DFT results

Within PBEsol, GaY3Se4S2 [P1] (+2.4% biaxial strain in the (001) plane) is found to have an elastic strain energy of 8.128 meV atom⁻¹ and an avg. in-plane stress (+ = tension) of 2.291 GPa.
CoCeGeH [P4/nmm] (-0.8% biaxial strain in the (110) plane) was studied in CHGNet 0.3.0 (machine-learned potential) (remark: doubtful: it relaxed to a cell whose proportions differ from the given one's by over 8%), where its elastic strain energy equals 0.576 meV atom⁻¹ and its avg. in-plane stress (+ = tension) equals -0.861 GPa.